formula & symmetry & theory & result \\
\hline
HfTaSnC & P$\bar{3}$m1 & r2SCAN & Fermi-level DOS including spin-orbit effects 0.32 per eV per atom \\
Tl$_2$CuGeCl$_5$ & Cmc2$_1$ & r²SCAN+rVV10 & average Bader volume of Tl 28.9 Å^3; average Bader volume of Cu 16.5 Å^3; average Bader volume of Ge 17.7 Å^3; average Bader volume of Cl 27.9 Å^3 \\
LaAg$_7$Zn$_5$ & Imm2 & r2SCAN & density of states at the Fermi energy 0.38 per eV per atom \\
MoPd$_3$ & I4/mmm & r2SCAN & principal component of the electric field gradient at the molybdenum site 1.83 ×10²¹ V/m²; EFG asymmetry (Mo) 0.00; modulus of the molybdenum nuclear quadrupole coupling e²Qq/h 0.971 MHz; highest ν$_{NQR}$(Mo) 0.291 MHz \\